Simulation summary

Within DFT (PBEsol), fluorine atoms inserted at random interstitial positions in Al3Sc (space group Pm-3m) (5.8 per 100 lattice sites) (remark: the interstitials may not be on their most stable site) is found to have a d_min(F–F) of 2.25 Å, a smallest separation between any fluorine atom and its nearest scandium neighbour of 2.21 Å, a smallest separation between any fluorine atom and its nearest aluminum neighbour of 1.83 Å, a d_min(Sc–Sc) of 3.98 Å, a smallest separation between any scandium atom and its nearest aluminum neighbour of 2.68 Å and a d_min(Al–Al) of 2.60 Å.